tetragonal CaAuIn5 (space group P4/mmm) by r²SCAN → colour CIELAB (L*) 88, colour CIELAB (a*) -1, colour CIELAB (b*) 4, colour CIELAB (C*) 4
tetragonal LaMg8Ni4 (space group I4/mmm) by r²SCAN → colour CIELAB (L*) 80, colour CIELAB (a*) 0.00, colour CIELAB (b*) -6, colour CIELAB (C*) 6
monoclinic HfAgAu6 (space group C2/m) by r²SCAN → colour CIELAB (L*) 78, colour CIELAB (a*) 1, colour CIELAB (b*) 1, colour CIELAB (C*) 1
tetragonal Zr5Ru4Al (space group P4/mmm) by r²SCAN → colour CIELAB (L*) 78, colour CIELAB (a*) 1, colour CIELAB (b*) 3, colour CIELAB (C*) 3
tetragonal Rh2Pt6Zn (space group P42/mnm) by r²SCAN → colour CIELAB (L*) 88, colour CIELAB (a*) -1, colour CIELAB (b*) 4, colour CIELAB (C*) 4
tetragonal SrCu2Au4 (space group I4/mmm) by r²SCAN → colour CIELAB (L*) 82, colour CIELAB (a*) 4, colour CIELAB (b*) 6, colour CIELAB (C*) 7
Ta3Ru4Zn (space group Pmmm) by r²SCAN → colour CIELAB (L*) 78, colour CIELAB (a*) 2, colour CIELAB (b*) -3, colour CIELAB (C*) 3
rhombohedral PdGe2Te4 (space group R-3m) by r2SCAN+rVV10 → colour CIELAB (L*) 77, colour CIELAB (a*) 5, colour CIELAB (b*) -2, colour CIELAB (C*) 5
CaAg3O4 (space group Pm-3n) by r²SCAN → colour CIELAB (L*) 53, colour CIELAB (a*) -23, colour CIELAB (b*) 4, colour CIELAB (C*) 23
cubic ZrRhCuGa (space group F-43m) by r²SCAN → colour CIELAB (L*) 71, colour CIELAB (a*) -4, colour CIELAB (b*) -12, colour CIELAB (C*) 12
rhombohedral Sc4Rh2Au (space group R-3m) by r²SCAN → colour CIELAB (L*) 75, colour CIELAB (a*) -1, colour CIELAB (b*) 16, colour CIELAB (C*) 16
tetragonal Hf2ZrRu3 (space group P4/mmm) by r²SCAN → colour CIELAB (L*) 76, colour CIELAB (a*) 2, colour CIELAB (b*) 3, colour CIELAB (C*) 4
hexagonal YPtAs (space group P63/mmc) by r²SCAN → colour CIELAB (L*) 72, colour CIELAB (a*) -1, colour CIELAB (b*) 4, colour CIELAB (C*) 4
orthorhombic Ba2NiAu (space group Amm2) by r²SCAN → colour CIELAB (L*) 78, colour CIELAB (a*) -1, colour CIELAB (b*) -3, colour CIELAB (C*) 3
tetragonal Sc3Ni2Ru (space group P4/mmm) by r²SCAN → colour CIELAB (L*) 69, colour CIELAB (a*) 7, colour CIELAB (b*) -1, colour CIELAB (C*) 7
Nb2IrPd (space group P4/mmm) by r²SCAN → colour CIELAB (L*) 84, colour CIELAB (a*) -3, colour CIELAB (b*) 5, colour CIELAB (C*) 6